Simulation summary

We ran r²SCAN on As2CoMnRb [I-4m2] and found that its formation energy per atom is -0.47 eV/atom.
When Al8LaSr3 [R3m] is calculated with r²SCAN, the closest Al–Al contact distance is 2.88 Å, the minimum lanthanum–aluminum bond distance d_min is 3.38 Å and the minimum strontium–aluminum bond distance d_min is 3.39 Å.
When Ir3Mg4Zn [I4/mmm] is calculated with r²SCAN, the bandwidth of hyperbolic dispersion is 0.00 eV and the average imaginary part of the interband relative permittivity (800–2500 nm) is 44.
We ran GW (G0W0 from r2SCAN) on γ-Ge3N4 and found that its computed VBM–CBM gap is 3.59 eV.
When iridium-193 Mössbauer spectra of Ce2IrNi [P2_1/m] is calculated with r²SCAN, the isomer shift (IS) at the Ir site relative to Ir metal is 3.06 mm/s.
When Ag4AuBr5 [R3m] is calculated with r2SCAN+rVV10, the DOS effective mass md* of the conduction band is 0.14 m0, the effective conduction band density of states (300 K) is 1.4e+18 cm^-3, the energy distance from the lowest conduction band to the next is 1.09 eV, the valence-band hole effective mass is 0.63 m0, the hole density-of-states effective mass is 1.6 m0 and the VB effective density of states at 300 K is 4.9e+19 cm^-3.
When ZnCoF5 [P-1] is calculated with r2SCAN+U, the average Bader volume of Zn is 8.8 Å^3, the average Bader volume of Co is 7.3 Å^3 and the average Bader volume of F is 13.8 Å^3.
We ran HSE06 on Sb2Se4Sr [Cmcm] and found that its computed VBM–CBM gap is 0.46 eV.